Calculated properties

r2SCAN predicts that an O atom (bonded to 1 In, 1 Ga and 1 Zn; 3.92 Å from the defect) at interstitial H (charge -1; as H on metal; nearest metals Zn at 1.8 Å, In at 1.9 Å, In at 2.8 Å, Ga at 2.8 Å and In at 3.1 Å) in underdense amorphous InGaZnO4 of density 5.24 g/cm³ (remark: not checked against measurements; a learned potential made the glass; usually not the lowest form at this charge; without the cell's charged background, about 0.2 eV higher per unit of positive charge; with the core hole its sign may differ) has an initial-state contribution to the O 1s binding energy shift from the average over O atoms in the defect-free film of -1.06 eV and an initial-state O 1s core-level binding energy shift relative to the same atom in the defect-free structure of 0.12 eV.
rev-vdW-DF2 gives single Nb atom on freestanding 1H-NbS2 monolayer with an S divacancy formed by removing the top and bottom S atoms of one column (as adsorbed, periodic sheet model with 46 atoms) a Φ (atom side) of 5.78 eV.
transition-state theory on optB88-vdW//r2SCAN+rVV10 predicts that the reaction O-H* + Hf(NMe2)4 → O-Hf(NMe2)3* + HNMe2 (Hf(NMe2)4 = tetrakis(dimethylamido)hafnium) at a full inhibitor layer of (dimethylamino)trimethylsilane (bound by SiMe3(NMe2) + H* → SiC3H9* + C2H7N; 2.5 per nm²), less one molecule per cell, on amorphous HfO2 with 6.7 OH/nm² (in-plane cell area 1.19 nm², pressure of the gas 10 Pa) (remark: not checked against measurements; from a constrained structure, not a true saddle; one patch of a glass that a learned potential made; with estimated vibrations) has a base-10 logarithm of the per-site net rate in s⁻¹ at 150 °C, assuming no competing reactions of 4.1, a base-10 logarithm of the per-site net rate in s⁻¹ at 250 °C, assuming no competing reactions of 4.0 and a base-10 logarithm of the per-site net rate in s⁻¹ at 350 °C, assuming no competing reactions of 2.9.
r2SCAN+rVV10//rev-vdW-DF2 predicts that F loss from SiHF2* to give SiHF* and F* on Si-terminated C49-TiSi2(021) (a axis shortest, b axis longest) (remark: not checked against measurements) has a reaction energy for separately adsorbed reactants and products of 0.07 eV.
rev-vdW-DF2//r2SCAN+rVV10 gives the reaction Hf(MeCp)2Me(OMe) → C14H19HfO* + H* (by C-H scission; Hf(MeCp)2Me(OMe) = methoxo(methyl)bis(methylcyclopentadienyl)hafnium) at a full inhibitor layer of butanethiol (bound by BuSH → C4H9S* + ½ H2; 5.7 per nm²), less one molecule per cell, on bare Ru(0001) (1.57 nm² cell) (remark: not checked against measurements) a reaction energy from the separated reactants to the adsorbed products of 1.11 eV.
B3LYP-D4/C-PCM with 12 explicit outer waters predicts that aqueous [In(C6H5O)(H2O)5]²⁺ (octahedral, singlet, ligand bound by 1 phenolic O; ligand, in any protonation state: phenolate) has a mean bond length from In to the ligand's phenolic O of 2.114 Å, an average In–O distance to the coordinated water molecules of 2.220 Å, a number of H-bonds donated to outer-shell waters of 10 and a number of H-bonds accepted from outer-shell waters of 4.
harmonic transition-state theory on r2SCAN+rVV10//rev-vdW-DF2 predicts that the reaction CHCHCHCHC* → CCHCHCHC* + H* on Ir(111) (remark: the same calculation in rev-vdW-DF2 missed its lab check on barriers) has a log₁₀ of the forward rate constant k_f (s⁻¹) at 200 °C of 9.4, a log₁₀ of the forward rate constant k_f (s⁻¹) at 300 °C of 10.2, a log₁₀ of the forward rate constant k_f (s⁻¹) at 400 °C of 10.7 and a log10 k_b (s⁻¹ per site, unit coverages) at 300 °C of 6.1.
HSE06 predicts that S on C's site in C (space group Fd-3m) (charge +2) (remark: from a small supercell, whose images affect the defect strongly) has an isotropic on-site force constant of S of 51.3 eV/Å².